DFT results

crystal & symmetry & system & functional & result \\
\hline
cubic As3 Sb1 Sc4 & Pm3̄m & - & PET-OMAD-S (machine-learned potential) & incompressibility 80 GPa \\
orthorhombic C1 N2 Si1 & Pmn2₁ & +1% biaxial strain in the (001) plane & DFT (r2SCAN) & lattice parameter a 2.660 angstrom; cell parameter along the b axis 4.472 angstrom; lattice parameter c 6.084 angstrom; density 3.126 g cm⁻³; mean nearest-neighbour distance 1.542 angstrom; d_min(C–first shell) 1.460 angstrom \\
TiAlN2 & P4/mmm & - & hybrid DFT (HSE06) & computed band-gap energy 0.00 eV \\
rhombohedral Cd4 S2 Sn1 Te3 & R3m & - & TASK & harmonic average of the effective mass of holes over crystal directions 0.400 m_e \\
Cd5SSe3Te & R3m & - & DFT-PBEsol & E_f -0.53 eV per atom \\
orthorhombic zirconium germanate (ZrGeO₄) & C222₁ & - & vdW-DF-cx & computed smallest valence-to-conduction band gap at the same k-point 4.885 eV \\
tetragonal As2 Bi1 Cs1 Zn4 & P4/mmm & - & DFT (LDA) & V/N 23.6 Å3/atom \\
Be3Hg2SSe4 & R3m & - & HISS & electron effective mass 0.19 m_e \\